- titanium molybdenum sulfide TiMo₂S₆ (Cm), substitutional vanadium impurity at the molybdenum site (site 2 of 2), on 1 of 6 sublattice sites: r2SCAN+D3(BJ) substitutional energy -0.1 eV